Q: What does r2SCAN give for triclinic B₂BaMg₂O₆ in P1̄?
A: The bulk-to-shear modulus ratio is 3.07, the longitudinal acoustic velocity is 5.50 km s⁻¹, the shear-wave speed cs is 2.62 km s⁻¹, the average sound velocity is 2.95 km s⁻¹, the TD is 367 K and the theoretical minimum κL is 1.0 W m⁻¹ K⁻¹.

Q: What does r2SCAN+rVV10 give for triclinic C₁₆H₂₀MnN₆O₈ in P1̄?
A: The bulk-to-shear modulus ratio is 2.04, the longitudinal acoustic velocity is 4.73 km s⁻¹, the shear-wave speed cs is 2.58 km s⁻¹, the average sound velocity is 2.88 km s⁻¹, the TD is 419 K and the theoretical minimum κL is 1.3 W m⁻¹ K⁻¹.

Q: What does r2SCAN give for monoclinic intermetallic CoNi₆Rh₂ in C2/m (remark: metallic, and in good metals electrons carry most of the heat)?
A: The bulk-to-shear modulus ratio is 2.23, the longitudinal acoustic velocity is 5.99 km s⁻¹, the shear-wave speed cs is 3.17 km s⁻¹, the average sound velocity is 3.55 km s⁻¹, the TD is 469 K and the theoretical minimum κL is 1.4 W m⁻¹ K⁻¹.

Task: estimate the r2SCAN result for MnNi12Sn3 in P4/mmm (remark: metallic, and in good metals electrons carry most of the heat).
Answer: bulk-to-shear modulus ratio 2.15, longitudinal acoustic velocity 5.61 km s⁻¹, shear-wave speed cs 3.01 km s⁻¹, average sound velocity 3.36 km s⁻¹, TD 434 K and theoretical minimum κL 1.2 W m⁻¹ K⁻¹

Task: estimate the r2SCAN result for hexagonal intermetallic Nb₂V₃Ir in P6₃/mmc (remark: metallic, and in good metals electrons carry most of the heat).
Answer: bulk-to-shear modulus ratio 2.49, longitudinal acoustic velocity 6.03 km s⁻¹, shear-wave speed cs 3.09 km s⁻¹, average sound velocity 3.46 km s⁻¹, TD 415 K and theoretical minimum κL 1.1 W m⁻¹ K⁻¹

Q: What does r2SCAN give for La2MgS3 in P-3m1 (remark: metallic, and in good metals electrons carry most of the heat)?
A: The bulk-to-shear modulus ratio is 1.97, the longitudinal acoustic velocity is 5.22 km s⁻¹, the shear-wave speed cs is 2.87 km s⁻¹, the average sound velocity is 3.20 km s⁻¹, the TD is 335 K and the theoretical minimum κL is 0.75 W m⁻¹ K⁻¹.

Q: What does r2SCAN+rVV10 give for Y6SiTe3Se2 in C2/m (remark: metallic, and in good metals electrons carry most of the heat)?
A: The bulk-to-shear modulus ratio is 1.67, the longitudinal acoustic velocity is 4.74 km s⁻¹, the shear-wave speed cs is 2.73 km s⁻¹, the average sound velocity is 3.04 km s⁻¹, the TD is 303 K and the theoretical minimum κL is 0.64 W m⁻¹ K⁻¹.

Q: What does r2SCAN+rVV10 give for monoclinic C₁₃H₈Br₃CuN₂O in Pc?
A: The bulk-to-shear modulus ratio is 2.56, the longitudinal acoustic velocity is 3.08 km s⁻¹, the shear-wave speed cs is 1.56 km s⁻¹, the average sound velocity is 1.75 km s⁻¹, the TD is 228 K and the theoretical minimum κL is 0.66 W m⁻¹ K⁻¹.

Task: estimate the r2SCAN result for Y3Rh9Sn3Ge2 in P-62m (remark: metallic, and in good metals electrons carry most of the heat).
Answer: bulk-to-shear modulus ratio 2.21, longitudinal acoustic velocity 5.21 km s⁻¹, shear-wave speed cs 2.77 km s⁻¹, average sound velocity 3.09 km s⁻¹, TD 357 K and theoretical minimum κL 0.90 W m⁻¹ K⁻¹

Task: estimate the r2SCAN result for orthorhombic strontium ruthenium silicide SrRu₂Si₂ in Fddd (remark: metallic, and in good metals electrons carry most of the heat).
Answer: bulk-to-shear modulus ratio 2.45, longitudinal acoustic velocity 5.55 km s⁻¹, shear-wave speed cs 2.85 km s⁻¹, average sound velocity 3.19 km s⁻¹, TD 354 K and theoretical minimum κL 0.87 W m⁻¹ K⁻¹

Task: estimate the r2SCAN result for hexagonal lanthanum nickel arsenide LaNiAs in P6̄m2 (remark: metallic, and in good metals electrons carry most of the heat).
Answer: bulk-to-shear modulus ratio 2.32, longitudinal acoustic velocity 4.70 km s⁻¹, shear-wave speed cs 2.46 km s⁻¹, average sound velocity 2.75 km s⁻¹, TD 299 K and theoretical minimum κL 0.71 W m⁻¹ K⁻¹

Task: estimate the r2SCAN result for orthorhombic scandium hafnium antimonide ScHf₂Sb in Cmcm (remark: metallic, and in good metals electrons carry most of the heat).
Answer: bulk-to-shear modulus ratio 1.86, longitudinal acoustic velocity 4.12 km s⁻¹, shear-wave speed cs 2.30 km s⁻¹, average sound velocity 2.56 km s⁻¹, TD 269 K and theoretical minimum κL 0.60 W m⁻¹ K⁻¹